Relaxed structures from a DFT study of these cases:
- an N vacancy with added 2 F near the interface of Si2N2O on Si(001)
- an N vacancy near the interface of Si2N2O on Si(001)

They can include metastable forms and reference structures, such as a clean host or a free molecule. Learned potentials proposed many of the starting structures, and made any amorphous part.

A periodic cell (F2H8N49O25Si161, charge -1), relaxed in r2SCAN:
245
Lattice="11.5491 0 0 0 11.5491 0 -0.0578 0.2343 28.0609" pbc="T T T"
O 7.396 7.465 0.116
N 11.318 0.235 0.18
N 3.499 3.366 0.36
Si 9.497 3.888 0.705
Si 6.535 11.461 0.668
Si 1.378 0.352 0.898
Si 5.108 3.703 0.913
Si 5.927 7.619 0.875
Si 1.377 7.791 0.893
Si 9.697 0.089 1
Si 10.488 7.806 0.981
Si 2.065 4.041 1.14
Si 1.897 9.822 2.031
Si 5.801 1.801 2.087
Si 9.627 5.86 2.056
Si 5.966 9.634 2.1
Si 5.598 5.702 2.183
Si 9.515 2.057 2.251
Si 9.756 9.662 2.251
Si 1.66 2.104 2.411
Si 1.918 6 2.353
Si 7.653 5.806 3.436
Si 3.892 9.756 3.366
Si 3.795 1.918 3.474
Si 7.608 1.982 3.58
Si 11.47 5.779 3.584
Si 7.786 9.614 3.569
Si 0.093 9.749 3.609
Si 11.349 2.046 3.74
Si 3.823 5.927 3.673
Si 3.813 0.043 4.87
Si 3.817 3.883 4.857
Si 7.66 3.932 4.887
Si 7.674 7.697 4.904
Si 11.524 7.766 4.905
Si 3.852 7.894 4.898
Si 7.686 11.578 4.904
Si 11.502 0.074 5.003
Si 11.463 3.954 5.042
Si 5.736 0.056 6.238
Si 5.726 3.938 6.233
Si 1.913 0.07 6.288
Si 1.913 3.898 6.266
Si 9.528 3.937 6.331
Si 9.595 7.75 6.284
Si 1.912 7.783 6.261
Si 5.75 7.8 6.278
Si 9.569 11.592 6.322
Si 1.903 1.996 7.643
Si 5.735 2.004 7.582
Si 9.568 1.99 7.649
Si 1.918 5.832 7.609
Si 5.707 5.846 7.614
Si 1.88 9.694 7.647
Si 5.735 9.717 7.641
Si 9.567 5.848 7.68
Si 9.56 9.672 7.67
Si 3.829 2.024 8.979
Si 7.631 1.993 8.974
Si 11.51 2.003 8.99
Si -0.014 5.81 8.983
Si 3.804 5.822 9.006
Si 7.617 5.848 8.998
Si 3.81 9.708 9.012
Si 7.631 9.708 9.022
Si 11.508 9.687 9.012
Si 3.814 0.124 10.35
Si 7.623 3.901 10.342
Si 11.526 7.729 10.334
Si 3.803 7.754 10.336
Si 7.606 7.768 10.349
Si 7.625 0.1 10.365
Si 11.509 0.09 10.352
Si 3.792 3.906 10.4
Si 11.518 3.904 10.392
Si 9.566 7.713 11.629
Si 1.893 0.173 11.71
Si 5.729 3.89 11.74
Si 9.542 3.904 11.696
Si 1.899 7.747 11.702
Si 5.694 7.73 11.719
Si 9.567 11.634 11.684
Si 5.708 0.118 11.751
Si 1.873 3.921 11.805
Si 9.569 9.646 12.933
Si 1.896 9.749 12.943
Si 9.54 5.832 13.036
Si 5.64 9.69 13.009
Si 9.558 1.99 13.077
Si 5.727 5.796 13.09
Si 1.863 2.01 13.24
Si 5.714 2.023 13.195
Si 1.906 5.875 13.15
Si 7.621 9.568 14.223
Si 11.515 9.796 14.225
Si 11.459 5.98 14.399
Si 3.718 9.722 14.401
Si 7.694 1.962 14.515
Si 3.851 5.831 14.528
Si 7.647 5.782 14.452
Si 11.384 2.068 14.551
Si 3.825 2.027 14.651
Si 11.46 7.993 15.632
Si 7.579 11.399 15.622
Si 3.789 7.818 15.749
Si 7.56 7.757 15.723
Si 11.503 4.135 15.812
Si 11.268 11.517 15.77
Si 7.803 3.912 15.91
Si 3.791 11.518 15.939
Si 3.805 4.007 16.073
F 1.802 2.025 16.56
Si 1.778 7.036 16.571
Si 9.52 8.259 16.865
Si 1.649 0.462 16.961
Si 5.788 10.698 16.964
Si 5.645 8.206 17.073
Si 5.882 3.652 17.229
Si 9.312 11.149 17.161
Si 9.737 4.446 17.312
Si 1.747 4.455 17.313
O 9.307 1.024 18.037
N 1.575 6.053 18.013
N 9.103 9.613 18.054
F 1.711 9.758 18.191
N 6.096 2.176 18.303
H 10.019 3.396 18.32
Si 9.84 6.645 18.424
O 5.371 7.302 18.447
O 1.47 3.448 18.607
N 6.281 4.689 18.63
N 1.192 0.68 18.671
Si 6.171 0.491 18.793
N 8.325 7.148 19.099
Si 5.466 5.987 19.407
Si 1.216 10.68 19.404
Si 8.862 1.5 19.511
Si 1.596 2.156 19.54
Si 6.603 3.279 19.535
N 11.129 7.261 19.53
Si 8.363 8.834 19.482
Si 1.151 6.576 19.626
N 4.963 11.227 19.82
N 7.545 0.478 19.916
N 3.306 2.042 19.949
N 4.037 5.189 19.934
H 7.971 6.641 19.904
N 8.2 3.032 20.033
O 6.89 9.369 19.961
O -0.022 9.943 20.072
N 2.409 7.511 20.359
Si 3.666 0.48 20.461
O 10.123 1.238 20.502
Si 4.027 3.546 20.597
N 2.383 10.893 20.588
Si 10.939 8.529 20.67
O 5.604 3.132 20.829
N 1.167 5.324 20.789
O 6.266 6.438 20.829
Si 5.649 9.95 20.848
N 9.298 8.789 20.943
N 0.804 2.477 21.078
Si 2.856 5.72 21.131
N 4.806 8.589 21.506
Si 7.584 0.32 21.622
Si 10.823 2.119 21.681
Si 8.401 3.265 21.74
Si 1.337 3.975 21.787
N 3.02 4.007 21.826
Si 3.135 8.091 21.779
O 10.005 3.531 21.875
Si 5.958 7.407 22.122
O 0.078 8.31 22.143
N 6.156 11.083 22.103
H 7.603 4.391 22.206
O 3.715 0.268 22.286
Si 2.36 10.783 22.254
N 8.819 10.97 22.351
N 8.06 1.752 22.544
Si 8.756 9.278 22.479
N 3.051 6.595 22.614
N 7.239 8.45 22.734
N 2.69 9.32 22.944
O 1.105 11.411 22.967
Si 5.186 0.341 23.196
N 10.768 1.433 23.287
H 6.052 2.565 23.316
N 5.2 2.03 23.4
Si 9.164 0.7 23.459
N 0.831 4.248 23.479
N 5.423 6.368 23.486
H 6.844 8.803 23.607
Si 11.178 8.083 23.699
O 7.979 6.056 23.872
N 10.587 6.508 23.897
N 9.794 9.108 23.922
Si 0.83 1.113 23.957
N 2.265 2.083 23.976
Si 3.806 5.952 24
Si 3.928 2.614 24.338
N 3.542 4.289 24.436
Si 11.359 5.118 24.448
Si 1.938 3.654 24.645
Si 6.561 5.931 24.623
Si 2.283 9.353 24.617
Si 9.259 5.964 24.803
N 0.971 8.214 24.792
N 5.179 11.356 24.791
N 8.498 11.518 24.918
N 9.903 4.369 25.012
H 1.911 10.69 24.995
H 5.012 10.401 25.086
O 6.576 4.415 25.2
Si 9.231 10.001 25.283
O 0.608 0.718 25.511
N 3.249 6.708 25.47
O 3.568 9.22 25.672
O 6.473 7.043 25.817
N 0.631 5.599 25.926
Si 1.551 6.994 25.882
N 4.148 2.1 26.009
Si 5.385 0.948 26.08
N 6.849 1.904 26.136
O 8.094 9.159 26.101
O 8.974 6.687 26.234
N 9.785 1.72 26.292
N 1.645 3.28 26.317
O 10.432 10.485 26.279
Si 8.253 0.948 26.375
Si 9.767 3.423 26.423
Si 10.978 0.475 26.56
Si 6.875 3.581 26.585
Si 7.737 7.673 26.618
Si 3.602 7.907 26.654
Si 2.939 2.47 27.155
N 8.37 3.853 27.344
Si 0.789 4.44 27.255
N 2.019 7.73 27.38
O 5.459 11.585 27.432
O 5.786 4.21 27.56
H 10.025 8.206 27.634
N 10.791 3.946 27.685
O 4.757 8.02 27.738
O 2.398 1.047 27.79
N 8.142 0.271 28.009

A periodic cell (F2H8N49O25Si161, net moment 1 μB), relaxed in r2SCAN:
245
Lattice="11.5491 0 0 0 11.5491 0 -0.0578 0.2343 28.0609" pbc="T T T"
O 7.374 7.459 0.103
N 11.324 0.227 0.184
N 3.515 3.326 0.357
Si 9.513 3.907 0.727
Si 6.542 11.494 0.709
Si 1.386 0.335 0.888
Si 5.11 3.692 0.932
Si 5.91 7.603 0.867
Si 1.386 7.755 0.903
Si 9.701 0.09 0.996
Si 10.498 7.795 0.982
Si 2.089 4.014 1.139
Si 1.914 9.802 2.02
Si 5.833 1.813 2.128
Si 9.643 5.863 2.079
Si 5.97 9.626 2.091
Si 5.604 5.695 2.199
Si 9.768 9.657 2.243
Si 9.535 2.056 2.255
Si 1.689 2.079 2.411
Si 1.941 5.971 2.363
Si 7.665 5.8 3.447
Si 3.908 9.743 3.365
Si 3.82 1.909 3.489
Si 7.642 1.986 3.604
Si 11.493 5.764 3.592
Si 7.797 9.599 3.559
Si 0.11 9.736 3.597
Si 11.375 2.03 3.736
Si 3.84 5.918 3.692
Si 3.847 3.872 4.869
Si 7.69 3.931 4.902
Si 7.696 7.69 4.906
Si 0.004 7.757 4.9
Si 3.876 7.889 4.906
Si 3.839 11.576 4.872
Si 7.711 11.562 4.9
Si 11.526 0.059 4.997
Si 11.494 3.934 5.038
Si 5.758 3.927 6.247
Si 5.767 11.587 6.239
Si 1.938 0.052 6.281
Si 1.941 3.882 6.265
Si 9.564 3.922 6.328
Si 9.625 7.738 6.276
Si 1.936 7.773 6.26
Si 5.778 7.789 6.286
Si 9.594 11.575 6.317
Si 1.933 1.977 7.634
Si 5.769 1.985 7.585
Si 9.595 1.975 7.645
Si 1.951 5.816 7.599
Si 5.747 5.835 7.629
Si 1.91 9.682 7.644
Si 9.615 5.831 7.665
Si 5.771 9.705 7.651
Si 9.593 9.657 7.667
Si -0.008 1.978 8.976
Si 3.858 1.999 8.972
Si 7.664 1.976 8.979
Si 0.026 5.787 8.972
Si 3.83 5.805 9.002
Si 7.682 5.831 8.992
Si -0.007 9.671 9.007
Si 3.838 9.694 9.008
Si 7.673 9.698 9.03
Si 3.846 0.105 10.349
Si 7.669 3.889 10.342
Si 0.018 7.707 10.314
Si 3.834 7.738 10.326
Si 7.68 7.748 10.341
Si -0.008 11.623 10.346
Si 7.674 0.09 10.378
Si 0.006 3.876 10.373
Si 3.824 3.882 10.388
Si 9.639 7.728 11.647
Si 1.92 0.146 11.705
Si 5.746 0.103 11.74
Si 5.76 3.881 11.727
Si 9.597 3.854 11.696
Si 1.922 7.738 11.692
Si 5.751 7.692 11.671
Si 9.622 11.627 11.705
Si 1.904 3.859 11.792
Si 5.733 9.639 12.938
Si 1.918 9.731 12.944
Si 9.541 5.802 12.989
Si 9.669 9.663 12.982
Si 9.646 1.962 13.13
Si 1.926 5.83 13.089
Si 5.746 5.79 13.085
Si 5.761 2.019 13.17
Si 1.897 1.964 13.255
Si 7.681 9.533 14.202
Si 11.452 5.87 14.297
Si 3.809 9.66 14.279
Si 0.061 9.827 14.343
Si 7.673 5.747 14.438
Si 7.736 1.928 14.496
Si 3.853 5.771 14.495
Si 3.867 2 14.608
Si 11.477 2.012 14.653
Si 11.406 7.871 15.517
Si 7.64 11.366 15.582
Si 7.569 7.719 15.702
Si 3.755 7.792 15.691
Si 4.039 11.453 15.703
Si -0.017 4.125 15.839
Si 7.834 3.874 15.882
Si 11.339 11.536 15.998
Si 3.817 3.958 16.058
Si 1.717 7.525 16.846
Si 9.515 8.185 16.884
Si 5.872 10.642 16.905
F 2.232 1.605 16.953
Si 5.629 8.142 17.041
Si 5.907 3.622 17.182
Si 9.302 11.126 17.167
Si 9.733 4.413 17.33
Si 1.788 4.541 17.331
Si 1.268 0.551 17.765
F 1.374 8.792 17.853
N 1.661 6.193 17.962
N 9.084 9.572 18.019
O 9.267 0.991 18.053
N 6.094 2.135 18.205
H 10.027 3.338 18.306
O 5.322 7.226 18.401
Si 9.79 6.595 18.477
N 2.297 10.956 18.5
O 1.422 3.652 18.641
N 6.292 4.64 18.592
Si 6.168 0.454 18.734
N 8.282 7.148 19.127
Si 5.469 5.918 19.374
Si 8.817 1.469 19.529
Si 1.374 2.253 19.47
Si 6.562 3.204 19.481
Si 8.321 8.851 19.48
Si 1.164 6.65 19.623
N 11.07 7.144 19.587
Si 3.329 0.183 19.701
Si 1.745 9.719 19.677
N 4.923 11.212 19.67
N 3.099 1.906 19.776
N 7.491 0.46 19.906
N 4.045 5.074 19.862
H 7.918 6.661 19.94
N 8.148 3.009 20.014
O 6.842 9.369 19.96
O 0.138 9.772 19.957
N 2.168 8.061 20.223
O 10.076 1.247 20.519
Si 3.929 3.293 20.466
O 5.507 2.957 20.711
Si 10.922 8.502 20.672
N 1.337 5.447 20.786
O 6.199 6.415 20.801
Si 5.545 10.005 20.79
N 2.597 10.685 20.842
N 9.297 8.869 20.908
N 0.647 2.636 21.022
Si 3.026 5.449 21.171
N 4.753 8.594 21.437
Si 7.467 0.328 21.626
Si 10.725 2.176 21.695
Si 8.287 3.269 21.73
N 2.988 3.83 21.754
Si 1.277 4.028 21.778
Si 3.09 8.163 21.763
O 9.878 3.575 21.9
H 7.432 4.377 22.139
Si 5.912 7.427 22.078
N 6.016 11.11 22.055
O 0.011 8.261 22.162
N 3.125 6.577 22.426
N 8.704 10.988 22.361
N 7.981 1.76 22.534
Si 8.714 9.3 22.46
Si 2.445 10.774 22.479
N 7.218 8.426 22.693
O 1.047 11.413 22.93
N 2.6 9.194 23.041
O 3.612 11.645 23.102
Si 5.184 0.283 23.334
N 10.709 1.464 23.274
Si 9.106 0.719 23.445
N 5.178 2 23.396
H 6.031 2.539 23.384
N 0.822 4.349 23.443
N 5.4 6.395 23.461
H 6.885 8.677 23.627
Si 11.114 8.093 23.725
Si 0.783 1.113 23.922
N 2.169 2.152 23.942
Si 3.786 5.979 23.941
O 7.947 6.041 23.852
N 10.53 6.518 23.916
N 9.744 9.138 23.907
Si 3.864 2.583 24.274
N 3.515 4.31 24.364
Si 11.319 5.139 24.45
Si 1.906 3.704 24.638
Si 6.532 5.968 24.613
Si 2.214 9.32 24.689
Si 9.211 5.951 24.807
N 0.862 8.216 24.868
N 5.552 11.342 24.919
N 8.524 11.568 24.935
N 9.882 4.366 25.023
H 1.794 10.659 24.989
O 6.552 4.476 25.243
H 5.304 10.411 25.23
Si 9.219 10.037 25.284
N 3.196 6.778 25.37
O 0.577 0.745 25.489
O 6.448 7.127 25.764
O 3.487 9.281 25.774
N 0.632 5.566 25.912
Si 1.505 6.986 25.881
N 4.117 2.067 25.95
Si 5.429 0.995 26.119
O 8.097 9.19 26.118
N 6.869 1.975 26.183
O 8.923 6.686 26.228
N 9.787 1.745 26.346
N 1.66 3.291 26.314
O 10.428 10.493 26.284
Si 8.253 0.984 26.392
Si 9.768 3.442 26.451
Si 10.975 0.484 26.56
Si 6.888 3.642 26.618
Si 7.714 7.705 26.604
Si 3.573 7.904 26.646
Si 2.942 2.445 27.129
Si 0.802 4.432 27.263
N 8.383 3.908 27.376
N 2.015 7.646 27.394
O 5.407 11.719 27.532
O 5.792 4.253 27.596
H 10.039 8.163 27.63
N 10.804 3.964 27.706
O 4.735 7.955 27.732
O 2.385 1.034 27.771
N 8.136 0.281 28.022

A periodic cell (F2H8N49O25Si161, charge +1), relaxed in r2SCAN:
245
Lattice="11.5491 0 0 0 11.5491 0 -0.0578 0.2343 28.0609" pbc="T T T"
O 7.382 7.488 0.106
N 11.323 0.227 0.178
N 3.506 3.326 0.369
Si 9.495 3.914 0.719
Si 6.547 11.48 0.69
Si 1.376 0.327 0.906
Si 5.108 3.699 0.92
Si 5.917 7.629 0.874
Si 1.361 7.767 0.911
Si 9.7 0.097 0.993
Si 10.475 7.813 0.99
Si 2.08 4.02 1.148
Si 1.893 9.806 2.04
Si 5.817 1.812 2.107
Si 9.619 5.875 2.073
Si 5.966 9.643 2.104
Si 9.521 2.067 2.248
Si 5.592 5.709 2.184
Si 9.753 9.675 2.254
Si 1.665 2.087 2.416
Si 1.917 5.981 2.365
Si 7.644 5.818 3.442
Si 3.893 9.764 3.368
Si 3.803 1.924 3.478
Si 7.622 1.998 3.59
Si 11.465 5.78 3.593
Si 7.785 9.624 3.571
Si 0.087 9.752 3.614
Si 11.35 2.05 3.741
Si 3.825 5.936 3.679
Si 3.817 0.052 4.874
Si 3.822 3.89 4.857
Si 7.661 3.946 4.891
Si 7.671 7.71 4.904
Si 11.52 7.771 4.907
Si 3.851 7.907 4.897
Si 7.688 11.589 4.904
Si 11.497 0.082 5.006
Si 11.46 3.956 5.045
Si 5.744 0.072 6.242
Si 5.729 3.952 6.236
Si 1.912 0.082 6.282
Si 9.563 0.054 6.327
Si 1.915 3.908 6.258
Si 9.524 3.947 6.332
Si 1.91 7.797 6.254
Si 5.75 7.82 6.275
Si 9.589 7.759 6.284
Si 1.903 2.009 7.634
Si 5.741 2.022 7.589
Si 1.918 5.844 7.592
Si 5.707 5.868 7.608
Si 1.878 9.708 7.638
Si 5.74 9.734 7.644
Si 9.557 2.004 7.654
Si 9.562 5.857 7.676
Si 9.554 9.682 7.672
Si 3.828 2.037 8.971
Si 7.629 2.017 8.998
Si 11.506 2.014 8.974
Si -0.013 5.823 8.958
Si 3.801 5.843 8.989
Si 7.612 5.871 8.996
Si 3.807 9.729 8.999
Si 7.63 9.728 9.035
Si 11.508 9.701 9.001
Si 3.811 0.14 10.341
Si 11.501 0.106 10.337
Si 11.525 7.737 10.308
Si 3.8 7.774 10.315
Si 7.621 0.12 10.385
Si 3.792 3.929 10.377
Si 7.607 3.942 10.358
Si 11.51 3.921 10.361
Si 7.611 7.784 10.357
Si 9.588 7.762 11.63
Si 9.577 0.118 11.69
Si 1.883 0.186 11.689
Si 9.551 3.95 11.686
Si 5.682 7.742 11.707
Si 1.891 7.78 11.674
Si 5.692 0.126 11.757
Si 1.868 3.924 11.763
Si 5.697 3.896 11.759
Si 1.87 9.767 12.927
Si 9.527 5.884 13.034
Si 5.652 9.685 13
Si 9.602 9.686 12.952
Si 9.547 2.043 13.058
Si 5.723 5.819 13.098
Si 1.903 5.884 13.079
Si 1.848 2.033 13.203
Si 5.68 2.022 13.212
Si 7.636 9.562 14.206
Si 3.706 9.707 14.346
Si -0.009 9.925 14.279
Si 11.476 6.016 14.35
Si 7.683 1.961 14.489
Si 11.396 2.181 14.498
Si 3.816 5.753 14.493
Si 7.642 5.789 14.464
Si 3.753 1.978 14.651
Si 11.437 8.048 15.618
Si 7.581 11.397 15.58
Si 3.778 7.778 15.698
Si 7.561 7.762 15.728
Si 11.281 0.215 15.776
Si 11.488 4.201 15.799
Si 7.785 3.896 15.884
Si 3.729 11.471 15.902
Si 3.79 3.938 16.073
Si 1.77 7.36 16.81
Si 9.513 8.234 16.909
Si 5.779 10.708 16.902
Si 5.625 8.174 17.09
Si 9.312 11.188 17.123
Si 1.639 11.514 17.093
Si 5.883 3.651 17.231
Si 1.756 4.438 17.294
Si 9.696 4.436 17.3
F 1.02 10.001 17.329
O 9.267 1.046 18.001
N 1.649 6.1 18.002
N 9.1 9.638 18.006
N 6.089 2.186 18.268
H 10.06 3.37 18.255
O 5.305 7.255 18.446
O 1.393 3.391 18.495
Si 9.766 6.588 18.461
F 2.828 9.344 18.5
N 1.895 0.647 18.648
N 6.299 4.685 18.618
Si 6.157 0.491 18.742
N 8.279 7.201 19.101
Si 5.495 5.959 19.434
Si 8.853 1.471 19.499
Si 1.704 2.168 19.497
Si 6.65 3.261 19.508
Si 8.335 8.903 19.463
N 11.047 6.999 19.631
N 4.872 11.208 19.631
Si 3.327 0.326 19.721
Si 1.123 6.468 19.696
Si 1.875 9.369 19.809
O 0.267 9.53 19.821
N 7.506 0.48 19.882
H 7.895 6.731 19.917
O 6.843 9.393 19.947
N 3.37 2.034 19.977
N 8.249 3.029 19.976
N 4.107 5.116 20.015
O 10.139 1.175 20.441
N 2.159 7.791 20.406
Si 4.129 3.389 20.681
Si 10.93 8.406 20.657
N 2.564 10.638 20.692
O 5.721 3.101 20.847
N 1.351 5.248 20.806
O 6.29 6.446 20.825
Si 5.532 10 20.778
N 9.334 8.889 20.878
N 0.824 2.446 21.002
Si 3.009 5.446 21.276
N 4.76 8.562 21.46
Si 7.498 0.34 21.603
Si 10.84 2.058 21.619
Si 8.437 3.273 21.697
O 10.051 3.493 21.796
Si 1.369 3.855 21.839
N 3.085 3.848 21.906
Si 3.127 8.072 21.886
N 6.038 11.127 22.01
H 7.695 4.445 22.139
Si 5.957 7.425 22.112
O 0.014 8.242 22.152
N 8.725 10.988 22.338
Si 8.751 9.306 22.447
Si 2.453 10.771 22.362
N 8.046 1.774 22.495
N 3.067 6.529 22.573
N 7.248 8.444 22.698
O 3.631 11.717 22.826
O 1.083 11.399 22.884
N 2.628 9.232 23.025
N 10.756 1.412 23.232
Si 5.169 0.31 23.266
Si 9.14 0.716 23.424
N 5.19 2.023 23.409
H 6.062 2.531 23.469
N 0.826 4.245 23.46
N 5.413 6.378 23.477
H 6.93 8.714 23.632
Si 11.135 8.078 23.725
Si 0.817 1.078 23.915
O 7.969 6.061 23.869
N 10.562 6.499 23.912
N 9.774 9.136 23.894
N 2.203 2.118 23.974
Si 3.811 5.944 24.036
Si 3.883 2.581 24.323
Si 11.337 5.101 24.427
N 3.517 4.291 24.475
Si 6.555 5.949 24.625
Si 1.904 3.669 24.703
Si 2.218 9.347 24.683
Si 9.239 5.952 24.817
N 0.9 8.204 24.848
N 5.459 11.334 24.851
N 8.528 11.562 24.909
N 9.89 4.359 25.015
H 1.804 10.687 24.975
H 5.285 10.383 25.15
O 6.569 4.444 25.218
Si 9.224 10.031 25.271
N 3.235 6.774 25.434
O 0.576 0.709 25.475
O 6.46 7.085 25.795
O 3.478 9.29 25.768
N 0.692 5.522 25.876
Si 1.532 6.973 25.885
N 4.125 2.044 25.987
Si 5.423 0.954 26.1
O 8.088 9.177 26.077
N 6.862 1.943 26.162
O 8.953 6.692 26.237
N 9.793 1.739 26.326
O 10.421 10.485 26.283
Si 8.26 0.973 26.378
N 1.635 3.224 26.358
Si 9.765 3.436 26.445
Si 10.977 0.475 26.556
Si 6.879 3.612 26.604
Si 7.726 7.699 26.609
Si 3.568 7.934 26.676
Si 2.945 2.416 27.166
Si 0.801 4.414 27.271
N 8.372 3.889 27.362
N 1.998 7.667 27.401
O 5.442 11.642 27.488
O 5.777 4.233 27.57
H 10.02 8.202 27.639
N 10.788 3.986 27.698
O 4.736 8.015 27.748
O 2.409 0.998 27.808
N 8.144 0.277 28.01

A periodic cell (F2H8N49O25Si161, charge +1), relaxed in r2SCAN:
245
Lattice="11.5491 0 0 0 11.5491 0 -0.0578 0.2343 28.0609" pbc="T T T"
O 7.362 7.476 0.108
N 11.323 0.23 0.174
N 3.501 3.334 0.367
Si 9.488 3.909 0.723
Si 6.538 11.481 0.68
Si 1.378 0.333 0.898
Si 5.104 3.702 0.921
Si 5.898 7.63 0.871
Si 1.364 7.774 0.914
Si 9.698 0.097 0.99
Si 10.477 7.808 0.989
Si 2.077 4.024 1.151
Si 1.899 9.812 2.039
Si 5.817 1.812 2.103
Si 9.622 5.871 2.074
Si 5.964 9.644 2.1
Si 5.588 5.709 2.185
Si 9.757 9.673 2.25
Si 9.523 2.062 2.252
Si 1.671 2.086 2.416
Si 1.924 5.985 2.366
Si 7.646 5.815 3.44
Si 3.899 9.762 3.371
Si 3.809 1.919 3.48
Si 7.623 1.991 3.59
Si 11.473 5.777 3.591
Si 7.788 9.619 3.567
Si 0.093 9.752 3.611
Si 11.357 2.045 3.741
Si 3.829 5.931 3.686
Si 3.831 0.048 4.878
Si 3.834 3.883 4.861
Si 7.672 3.941 4.89
Si 7.683 7.705 4.903
Si 11.536 7.768 4.903
Si 3.866 7.901 4.901
Si 7.699 11.582 4.905
Si 11.512 0.078 5.006
Si 11.475 3.951 5.043
Si 5.759 0.064 6.248
Si 5.744 3.942 6.239
Si 1.927 0.075 6.285
Si 1.929 3.898 6.261
Si 9.54 3.941 6.33
Si 1.925 7.789 6.256
Si 5.766 7.808 6.281
Si 9.608 7.754 6.279
Si 9.579 11.598 6.326
Si 1.922 2 7.639
Si 5.764 2.014 7.597
Si 1.94 5.834 7.596
Si 5.731 5.853 7.616
Si 1.899 9.699 7.64
Si 5.761 9.722 7.647
Si 9.581 1.998 7.654
Si 9.59 5.852 7.672
Si 9.58 9.674 7.668
Si 3.849 2.026 8.977
Si 7.659 2.009 9.002
Si 11.529 2.004 8.981
Si 0.012 5.81 8.964
Si 3.823 5.826 8.995
Si 7.649 5.857 8.996
Si -0.018 9.691 9.004
Si 3.829 9.716 9.002
Si 7.659 9.716 9.029
Si -0.02 0.093 10.343
Si 3.837 0.126 10.344
Si 0.007 7.726 10.31
Si 3.828 7.759 10.317
Si 7.645 7.772 10.35
Si 7.656 0.104 10.378
Si -0.004 3.909 10.374
Si 3.818 3.913 10.391
Si 7.665 3.933 10.367
Si 9.618 7.735 11.628
Si 5.729 0.119 11.745
Si 1.912 0.177 11.697
Si 5.748 3.899 11.743
Si 9.605 3.918 11.723
Si 5.72 7.738 11.699
Si 1.922 7.761 11.68
Si 9.605 11.645 11.695
Si 1.895 3.899 11.788
Si 9.621 9.656 12.944
Si 1.908 9.752 12.927
Si 5.683 9.681 12.993
Si 9.614 1.994 13.097
Si 5.768 5.818 13.087
Si 1.935 5.871 13.096
Si 9.576 5.869 13.054
Si 1.887 2.003 13.235
Si 5.754 2.025 13.179
Si 7.661 9.546 14.204
Si 3.742 9.718 14.348
Si 0.016 9.842 14.263
Si 11.516 5.971 14.39
Si 7.73 1.942 14.494
Si 3.87 5.78 14.483
Si 7.679 5.767 14.464
Si 3.859 2.019 14.611
Si 11.439 2.05 14.585
Si 7.657 11.377 15.584
Si 7.575 7.742 15.718
Si 3.802 7.795 15.696
Si 11.451 8.024 15.654
Si -0.031 4.147 15.825
Si 7.813 3.875 15.892
Si 3.88 11.502 15.865
Si 11.362 11.527 15.879
Si 3.84 3.988 16.055
F 1.832 2.016 16.503
Si 1.8 7.41 16.836
Si 9.508 8.209 16.923
Si 5.862 10.696 16.907
Si 1.835 0.451 17.001
Si 5.649 8.171 17.088
Si 5.901 3.668 17.231
Si 9.346 11.126 17.168
Si 9.721 4.405 17.309
Si 1.792 4.467 17.316
O 9.295 1.002 18.019
N 1.656 6.143 18.006
N 9.084 9.588 18.046
F 2.03 9.458 18.193
N 6.079 2.194 18.274
H 10.07 3.342 18.275
O 5.305 7.261 18.445
Si 9.752 6.558 18.46
O 1.474 3.502 18.601
N 6.311 4.694 18.626
Si 6.154 0.498 18.74
N 1.877 0.684 18.699
N 8.255 7.152 19.098
Si 5.501 5.967 19.438
Si 8.858 1.462 19.502
Si 1.722 2.221 19.544
Si 6.649 3.266 19.512
Si 8.293 8.849 19.482
N 11.022 7.015 19.627
N 4.845 11.199 19.603
Si 3.307 0.339 19.727
Si 1.108 6.509 19.681
Si 1.666 9.443 19.785
N 7.5 0.48 19.882
H 7.9 6.674 19.922
O 6.811 9.385 19.929
O 0.077 9.604 19.929
N 3.382 2.036 20.03
N 8.248 3.021 19.977
N 4.108 5.128 20.012
N 2.121 7.884 20.327
O 10.137 1.184 20.459
N 2.522 10.621 20.639
Si 4.133 3.406 20.704
Si 10.84 8.375 20.703
N 1.337 5.311 20.817
O 6.276 6.468 20.837
Si 5.513 10.006 20.76
O 5.728 3.128 20.859
N 9.235 8.795 20.934
N 0.809 2.49 21.025
Si 3.004 5.467 21.262
N 4.733 8.581 21.438
Si 7.493 0.337 21.601
Si 10.83 2.075 21.634
Si 8.422 3.27 21.7
O 10.033 3.504 21.813
Si 1.345 3.909 21.845
Si 3.092 8.116 21.829
N 3.063 3.881 21.903
N 6.023 11.136 21.991
H 7.675 4.44 22.136
Si 5.917 7.442 22.12
O -0.018 8.211 22.168
Si 2.425 10.779 22.319
N 8.717 10.979 22.338
N 8.034 1.769 22.498
N 3.056 6.576 22.534
Si 8.693 9.296 22.485
N 7.176 8.477 22.742
O 3.615 11.734 22.735
O 1.069 11.427 22.852
N 2.595 9.25 22.996
Si 5.138 0.327 23.232
N 10.742 1.42 23.243
Si 9.129 0.712 23.427
N 5.167 2.04 23.386
H 6.048 2.533 23.455
N 0.812 4.272 23.473
N 5.383 6.383 23.474
H 6.805 8.803 23.637
Si 11.105 8.076 23.742
Si 0.809 1.086 23.91
O 7.945 6.064 23.862
N 10.535 6.501 23.932
N 9.741 9.129 23.912
N 2.197 2.127 23.972
Si 3.778 5.97 24.014
Si 3.875 2.603 24.317
N 3.499 4.312 24.462
Si 11.318 5.112 24.452
Si 6.529 5.959 24.62
Si 1.894 3.676 24.698
Si 2.201 9.356 24.658
Si 9.208 5.946 24.82
N 0.881 8.218 24.846
N 5.408 11.352 24.822
H 1.798 10.7 24.943
N 8.509 11.558 24.911
N 9.871 4.357 25.022
H 5.236 10.402 25.123
O 6.555 4.454 25.22
Si 9.205 10.03 25.286
N 3.207 6.789 25.42
O 0.572 0.709 25.469
O 3.464 9.299 25.743
O 6.435 7.099 25.786
N 0.66 5.546 25.901
Si 1.51 6.99 25.891
N 4.122 2.068 25.98
Si 5.411 0.964 26.085
N 6.855 1.947 26.149
O 8.073 9.182 26.102
O 8.92 6.684 26.24
N 9.787 1.735 26.319
O 10.412 10.488 26.284
Si 8.251 0.976 26.376
N 1.627 3.243 26.355
Si 9.756 3.431 26.45
Si 10.973 0.477 26.553
Si 6.87 3.616 26.602
Si 7.701 7.699 26.61
Si 3.555 7.949 26.662
Si 2.939 2.432 27.16
Si 0.789 4.423 27.278
N 8.363 3.879 27.368
N 1.991 7.687 27.398
O 5.442 11.642 27.467
O 5.772 4.237 27.571
H 10.022 8.188 27.636
N 10.781 3.975 27.703
O 4.723 8.027 27.736
O 2.405 1.01 27.796
N 8.139 0.283 28.009
